| Compound | Space group | Case | Method | Remark | Result |
|---|---|---|---|---|---|
| C-type yttrium sesquioxide | - | N(O) center, most favourable atomic arrangement for each defect charge | DD-r2SCAN | not checked against measurements | relaxation volume ΔV_rel of the -1 charge state, Fermi energy at the valence band edge 4.0 Å^3; charge-state -1 relaxation volume, Fermi level pinned to the conduction band edge -0.6 Å^3; min. slope of formation energy vs. (001) biaxial tensile strain across orientational variants of the defect, q = -1, EF = VBM -45 meV/%; upper bound over defect orientations of the formation energy change per unit tensile biaxial strain in the (001) plane, charge -1, Fermi level at VBM -35 meV/%; strain sensitivity of the defect formation energy under [110] uniaxial tensile stress, signed minimum over orientations (q = -1, Fermi level at VBM) -29 meV/%; upper limit over orientations of the formation energy vs. tensile strain slope, uniaxial stress along [110], charge -1, Fermi energy at the valence band edge -3 meV/% |
| isolated slab with 8 metal-atom layers built from bulk P21/c HfO2 in the (-101) orientation | - | replacement of 3 O by 2 N at an areal density of 1 per 35 Å² on each face | r2SCAN+rVV10 | not checked against measurements | average bond length d_avg in cation layer 1 from the surface (mean of both sides of the slab) 2.038 angstrom; average bond length d_avg in cation layer 2 from the surface (mean of both sides of the slab) 2.137 angstrom; average bond length d_avg in cation layer 3 from the surface (mean of both sides of the slab) 2.153 angstrom; average bond length d_avg in cation layer 4 from the surface (mean of both sides of the slab) 2.129 angstrom |
| the reaction NH3* + Cl* → NH2* + HCl* on Co/Si-terminated CoSi(100) | - | - | r2SCAN+rVV10//rev-vdW-DF2 | not checked against measurements; the energy of spin polarization is rev-vdW-DF2's; the slab's lower magnetic state isn't used | energy of reaction with all species adsorbed separately 1.04 eV |
| wurtzite AlN with 16.7% La on the cation sublattice | - | film orientation (0001), biaxial strain +3%, one Al40La8N48 SQS, switching path: uniform, via layered hexagonal | r2SCAN+rVV10 | not checked against measurements | ferroelectric switching barrier 300.8 meV per formula unit; end-point energy difference of the switching path (final minus initial) at fixed dopant arrangement 8.7 meV per formula unit; ferroelectric polarization Ps along c, half of the total reversal 2P_s 109.7 μC/cm² |
| 4H-SiC | P63mc | interstitial C next to interstitial H, 4H polytype, charge -1, C1 symmetry, local vibrational mode: the highest of 7 found about its light atoms, mainly a stretch of C-H | PBEsol at r2SCAN's lattice | further local modes may be missing | harmonic frequency 2829 1/cm |
| Si3N4(10-10) (β phase, clean surface + 4.5 adsorbed HCl per nm²) | - | 1.32 nm² surface cell | r2SCAN+rVV10 | a rebuilt layer, which a real surface needn't reach | back-bond scission count per cell 3 |
| tungsten monocarbide | P-6m2 | vacancy-mediated Cu diffusion, W-substitutional, in a pair with V_W, rich limits at Δμi = 0 or zero vacancy formation energy, whichever is reached first, without other compounds | optB86b-vdW on r2SCAN geometries | the same calculation in r2SCAN missed its lab check; diffusion in real samples may be far faster | activation energy of diffusion with equilibrium vacancies, W-rich 9.23 eV; activation energy of diffusion with equilibrium vacancies, C-rich 8.74 eV |
| SiClCH2CHCH2(ads) → SiCH2CHCH2(ads) + Cl(ads) on Si-terminated NiSi2(111) | - | - | rev-vdW-DF2 | - | Si–Cl distance in the transition state, breaking bond 2.63 angstrom; magnitude of the imaginary frequency at the transition state in the rigid-slab approximation 167 1/cm; net Bader charge of the adsorbate at the transition state -1.29 e; E_ZPE(TS) − E_ZPE(IS) -0.02 eV |
| the gas-phase reaction Al(N(CH3)2)2I → Al(N(CH3)2)(CH3N)I + CH3 | - | - | PBE0-D3(BJ) | not checked against measurements | enthalpy of reaction at 298 K 352.9 kJ mol⁻¹; reaction entropy at 298 K and 1 bar 192 J/(mol K) |
| gas-phase ion-pair formation e⁻ + Ru(allyl)(cod) → Ru(allyl)⁻ + cod⁺ + e⁻ | - | cod: 1,5-cyclooctadiene | PBE0-D3(BJ)//ωB97X-D3(BJ) | not checked against measurements; a ground state's spin is unsure; lacks the spin-orbit correction | thermodynamic energy threshold E_thr at 0 K 11.10 eV |
| initially bare bixbyite In2O3(111), after adsorbing 0.6 HF per nm² | - | 1.78 nm² cell | r2SCAN+rVV10 | from a provisional projection | baseline mean ICOHP per surviving In–O back bond, prior to modification, surface In that goes on to bond 1 added F -3.83 eV; mean ICOHP per intact In–O back bond in the modified surface, surface In carrying 1 added F -3.47 eV |
| organosilicate glass (SiCOH) with CH3/Si = 1 (Si22C22O33H66 model) | - | one He atom, guest in the most stable position of one cell, its centre 2.59 Å from the nearest atom of the empty glass, nearest guest–host pair He–H at 2.62 Å | PBE0-D3(BJ) on r2SCAN+rVV10 geometries | not checked against measurements; the glass is a bond-switching model | energy of solution from the gas phase (negative if energetically favourable) -0.04 eV |
| hydrogen-terminated silicon (110) surface with one H atom on each topmost Si | - | reaction Si-H* + SiCl4 → Si-SiCl3* + HCl, 1.25 nm² supercell | ωB97M-V//r2SCAN+rVV10 | not checked against measurements | final-state energy with products adsorbed, relative to reactants at infinite separation 0.50 eV; reaction energy including product desorption, relative to the separated reactants 0.73 eV; by-product desorption energy 0.22 eV |
| gaseous InC9H23N2O, the monomer of In2(C7H17N2O)2(Me)4 (C7H17N2O has SMILES CN(C)CC([O-])CN(C)C) | - | from the crystal with space group P-1, 1 formula unit per primitive cell, an ordered model of a disordered crystal | rev-vdW-DF2 | - | dipole moment 4.40 D; minimum harmonic wave number 18 1/cm |
| wurtzite cadmium(II) selenide | - | Sb(Se) center | DD-RSH-CAM | this method missed its lab check on levels | zero-phonon line (ZPL) for electron capture at q = 0 0.91 eV; Franck-Condon shift dFC for capture of an electron by a center of charge 0 0.40 eV; average phonon energy for electron capture in charge state 0 18 meV; lower bound on the HR factor for electron capture at charge 0 22.9; classical electron capture barrier for charge state 0 0.16 eV; peak emission energy Eem for electron capture at charge 0 (if radiative) 0.50 eV |
| aqueous conversion of [In(C4H4O6)(OH)(H2O)2] (distorted octahedral, singlet, ligand bound by 1 alcohol OH and 2 carboxyl O, protonated at alcohol O and coordinated alcohol O) to [In(C4H4O6)(OH)(H2O)4] (octahedral, singlet, ligand bound by 1 carboxyl O, protonated at alcohol O ×2) | - | balanced by liquid water; ligand, in any protonation state: L-tartrate | PBE0-D3(BJ)/SMD//B3LYP-D4 with no outer waters | not checked against measurements | standard ΔG at 25 °C 2.2 kJ mol⁻¹ |
| amorphous Ga-Zn oxide (Ga:Zn = 2:1) | - | Ga atom (bonded to 4 O at 1.83 to 1.92 Å), defect-free, quenched sample 2 | r2SCAN meta-GGA | such values missed their lab check; a learned potential made the glass | ⁷¹Ga quadrupolar coupling constant C_Q 33.9 MHz; ηQ 0.50 |
| a-Ta2O5 with a surface OH coverage of 4.7 per nm² | - | reaction O-H* + HfCp(OMe)3 → O-Hf(C5H5)(OMe)2* + MeOH (HfCp(OMe)3 = (cyclopentadienyl)trimethoxohafnium), 1.27 nm² supercell | r2SCAN+rVV10 | not checked against measurements; one patch of a glass that a learned potential made; the slab has a lower form | final-state energy with products adsorbed, relative to reactants at infinite separation -2.13 eV; reaction energy including product desorption, relative to the separated reactants -0.97 eV; by-product desorption energy 1.15 eV |
| one Ar atom on free-standing monolayer h-BN with a ten-atom hole (two fused rings) whose 8 rim atoms each carry one H | - | at the saddle point for crossing the sheet, with one of the relaxed defect's two inequivalent sides defined as upper | HSE06-D3(BJ) on r2SCAN+rVV10 geometries | - | calculated gap between the highest occupied and lowest unoccupied states at Γ for a sheet supercell of 94 atoms 5.63 eV |
| fluorinated wz-ZnO(0001) (5.6 μ-F/nm²) + 1.8 adsorbed HF/nm² | - | 1.08 nm² surface cell | r2SCAN+rVV10 | a rebuilt layer, which a real surface needn't reach; the polar slab has an unscreened field | mean QTAIM (Bader) atomic charge of added H bonded to 1 O 0.58 e; mean length of the H-O bonds formed by added H with O coordination number 1 0.962 angstrom |
| amorphous phase of In-Ga-Zn-O with 1:4:1 cation stoichiometry | - | Zn atom (bonded to 4 O at 1.99 to 2.03 Å), melt-quench model no. 2, without defects | HSE06 on r2SCAN geometries | such values missed their lab check; a learned potential made the glass | zinc-67 quadrupolar coupling C_Q 17.7 MHz |
| B1-phase GaN with Lu occupying 4.17% of cation sites | - | zero stress, one Ga46Lu2N48 special quasirandom structure (SQS) | DFT (PBEsol) | not checked against measurements | a-axis lattice parameter 4.247 angstrom |
| Sc in place of Ga at the 180° domain wall on (10-10) in wurtzite GaN | - | the zigzag inversion boundary IDB*, charge 0, one defect per 99 Å² of wall | HSE06 on r2SCAN+rVV10 geometries | not checked against measurements | domain-wall binding energy of the defect (positive = bound) 0.112 eV; energy difference between the two domains (absolute value) 0.000 eV |
| amorphous Cu65O35 | - | melt-quenched, atoms at rest | r2SCAN + Kubo-Greenwood on PBEsol geometries | this method missed its lab check on glasses; the true value may be far higher, owing to localization; a learned potential made the glass | electrical resistivity in the T → 0 limit 645 μΩ·cm |